First-principles data

n = 3 Ruddlesden–Popper Sr4Ti3O10, gallium dopant on a titanium site (GaTi) (site 2 of 2), x_Ga = 16.7%
functional: GAM
remark: doubtful: the moment doesn't fit the electron count, so bands are partly filled on this k-mesh
total spin moment per cell: 0.860 Bohr magnetons
max. atomic spin moment ms: 0.093 Bohr magnetons

HgIn2PbCl4 in C2/m, #12, tin dopant on an indium site (SnIn), 1 out of 6
functional: r²SCAN+SOC
energy of substitution: 1.21 eV

KICl2 in P63/mmc, K-site Rb, sublattice concentration 1/8
functional: hybrid DFT (HSE06)
theoretical largest energy gap near the Fermi level: 3.225 eV
theoretical E_LUMO − E_HOMO: 3.225 eV

CaTaN2(10-10) surface in R-3m, #166, 9.1 Å thick
functional: hybrid DFT (HSE06)
density of states within about 0.2 eV of the Fermi energy: 0.294 states/eV per atom